Simulation summary

According to r²SCAN with the gap of HSE06, with independent particles, LiBeSb (space group P6_3mc) has a n_max at 1550 nm of 3.48. At the r²SCAN level, Ta2SiC (space group P63/mmc) shows a √⟨v_F²⟩ of 6.27 10⁵ m/s, a ħω_p,a of 4.12 eV, an unscreened plasma frequency along b of 4.12 eV and a Drude plasma frequency for E ∥ c of 5.38 eV. According to HSE, Ho2O2(SO4) (space group C2/c) has a lattice contribution to the thermal conductivity at 300 K, maximum over all directions (Boltzmann transport, HSE06) of 4.31 W/(m·K). According to r²SCAN+rVV10, Ca2MgAs2 (space group Cmc2_1) has a lattice thermal conductivity along the a axis at 300 K from the Boltzmann transport equation with r2SCAN of 4.01 W/(m·K), a κph(300 K) parallel to b from the Peierls–Boltzmann equation at the r²SCAN level of 2.60 W/(m·K), a phonon thermal conductivity along the c axis at 300 K from r2SCAN Boltzmann transport calculations of 2.99 W/(m·K), a phonon mean free path at 50% cumulative lattice thermal conductivity at 300 K (BTE, r2SCAN) of 25.0 nm, an average LTC at 300 K excluding isotope scattering, from r2SCAN Boltzmann transport calculations of 3.23 W/(m·K) and a Γ_4ph/Γ_total of heat-carrying phonons at 300 K (r2SCAN, BTE) of 4.9 %. According to r²SCAN, Li2HfO3 (space group C2/c) has a volumetric mass density of 6.70 g/cm3, an energy relative to the most stable decomposition products of -23 meV per atom and a cohesive energy Ec of 6.01 eV per atom. Experiment gives Li2HfO3 (Cc) a density of 6.54 g/cm³ (directly measured, not X-ray density). At the r²SCAN level, BaSb2O6 (space group P-31m) shows a volumetric mass density of 5.56 g/cm3, an energy relative to the most stable decomposition products of -155 meV per atom and a cohesive energy Ec of 4.76 eV per atom. According to r²SCAN, La3CSb (space group P6_3/mmc) has an incompressibility of 45 GPa. According to G0W0 with spin-orbit coupling, ScInO3 (space group R-3) has a calculated VBM–CBM gap of 5.32 eV. At the r²SCAN+rVV10 level, InAsSe(001) surface (space group Pnma) shows a surface energy of 0.53 J m⁻². According to r²SCAN+rVV10, AgPd3S4 (space group P4_2/m) has a phonon mean free path at 50% cumulative lattice thermal conductivity at 300 K (BTE, r2SCAN) of 79.0 nm and a Γ_4ph/Γ_total of heat-carrying phonons at 300 K (r2SCAN, BTE) of 11.9 %. At the r²SCAN level, Cd2OTe (space group I-42d) shows a phonon mean free path at 50% cumulative lattice thermal conductivity at 300 K (BTE, r2SCAN) of 45.4 nm and a Γ_4ph/Γ_total of heat-carrying phonons at 300 K (r2SCAN, BTE) of 16.0 %. At the r²SCAN+rVV10 level, Ba2SrThTe7 (space group Imm2) shows a lattice thermal conductivity along the a axis at 300 K from the Boltzmann transport equation with r2SCAN of 0.63 W/(m·K), a κph(300 K) parallel to b from the Peierls–Boltzmann equation at the r²SCAN level of 0.47 W/(m·K), a phonon thermal conductivity along the c axis at 300 K from r2SCAN Boltzmann transport calculations of 0.52 W/(m·K), a phonon mean free path at 50% cumulative lattice thermal conductivity at 300 K (BTE, r2SCAN) of 9.1 nm, an average LTC at 300 K excluding isotope scattering, from r2SCAN Boltzmann transport calculations of 0.54 W/(m·K) and a Γ_4ph/Γ_total of heat-carrying phonons at 300 K (r2SCAN, BTE) of 17.8 %. According to r²SCAN+rVV10, B1 KCl has a volumetric mass density of 2.04 g/cm3, an energy relative to the most stable decomposition products of -344 meV per atom and a cohesive energy Ec of 3.41 eV per atom. When it is measured, the density is 1.99 g/cm³ (sylvine, cubic) and the cohesive energy is 647.67 kJ/mol (enthalpy of atomisation at 298 K). According to r²SCAN+U, CaV4O6 (space group P2_1/m) has an E_form of -2.54 eV per atom. According to full matrix elements in PBEsol, on HSE06's bands, Rb3Au3P2 (space group R-3m) has a mobility of holes computed using the full matrix elements of 10 cm²/Vs. According to r²SCAN, Y6GaSi2 (space group P-62m) has a cell volume per atom of 25.9 Å3/atom. At the r²SCAN level, MgTi4N5 (space group Immm) shows an unscreened plasma frequency ωp from the r²SCAN functional of 5.11 eV, an electrical resistivity of a square nanowire 8 nm wide at 300 K (r2SCAN) of 32.2 μΩ·cm, a r2SCAN electron-phonon resistivity at 77 K in the Ziman approximation of 2.87 μΩ·cm, a Drude momentum relaxation time at T = 300 K calculated with r²SCAN of 5.6 fs, a r2SCAN phonon-limited TCR at 300 K of 0.433 % per K and a resistivity ratio of the least conductive to the most conductive direction at the r2SCAN level of 2.02. At the G₀W₀@r²SCAN (with r²SCAN's spin-orbit coupling added) level, corundum-type Mg4Nb2O9 shows a smallest direct bandgap in single-shot GW (G₀W₀) with spin–orbit effects of 6.07 eV and a calculated G0W0+SOC direct–fundamental gap difference of 0.00 eV. At the ensemble Monte Carlo (on r²SCAN's valleys corrected by HSE06) level, GaAlN2 (space group P3m1) shows a drop in electron drift velocity from its peak to its value at twice the peak field of 32 %, an electron peak velocity v_peak of 2.83 10⁷ cm/s, an electric field to reach 90% of the maximum electron drift velocity of 200 kV/cm, a Monte Carlo electron mobility along the field of 1400 cm²/Vs, an electric field at peak electron drift velocity of 290 kV/cm and an average electron energy at 300 kV/cm of 0.511 eV. According to optB86b-vdW, Mg2ZrN2 (space group P-3m1) has a net magnetic moment μ of 0.00 μB/atom. At the r²SCAN level, SrPdIn2 (space group Cmcm) shows a net magnetic moment μ of 0.00 μB/atom. According to r²SCAN, DyCuOSe (space group P4/nmm) has an E_form of -2.21 eV per atom. According to Boltzmann equation in r²SCAN+rVV10, CuGeAsTe (space group Pca21) (temperature: 300) has a mean phonon Γ/ω (r2SCAN+vdW, 300 K) of 1.0 %. At the HSE level, Na2MgZr(PO4)2(SO4) (space group Cc) shows a calculated VBM–CBM gap of 5.75 eV. According to r²SCAN with independent particles and HSE06's gap, La2Hf2O5S2 (space group I4/mmm) has an Abbe value of 24.2, a polarization anisotropy of the absorption onset of 0.75 eV, an IPA optical dielectric constant of 4.75, a theoretical maximum solar cell efficiency for a film 500 nm thick of 0.2 % and an α(589 nm) of 0.00 per μm. At the DD-RSH-CAM level, MgSc2O4 (space group Imma) shows a calculated smallest vertical gap relative to the band gap Eg, both from DD-RSH-CAM of 0.11 eV. According to r²SCAN+rVV10, CuInSiTe4(114) surface (space group I-4) (remark: may be polar) has a surface energy of 0.58 J m⁻². According to Meep, on r²SCAN, Mn6CoRu (space group Cmmm) has a 193 nm extinction ratio as a wire-grid polarizer of 12.7 dB and a WGP transmission T (λ = 193 nm) of 27 %. At the r²SCAN level, HfTi4N4(310) surface (space group I4/m) shows a vacuum work function of 3.02 eV. At the r²SCAN level, Nb4ZnSi(310) surface (space group P4/mcc) shows a surface energy of 2.50 J m⁻². According to r²SCAN, Tb3Co2Ge3 (space group Cmcm) (wavelength: 633, thickness: 10) has a smallest principal plasma frequency ħω_p of 0.83 eV, a second-highest principal plasma energy divided by the highest of 0.45, a reflectance R at λ = 633 nm of 45 %, a −ε′/ε″ (633 nm) of 0.00, a L* colour parameter of 71 and an a* value of 2. According to Meep, on r²SCAN, Zr3Tc2Ga (space group P4/mmm) has a 365 nm extinction ratio as a wire-grid polarizer of 41.7 dB and a WGP transmission T (λ = 365 nm) of 64 %.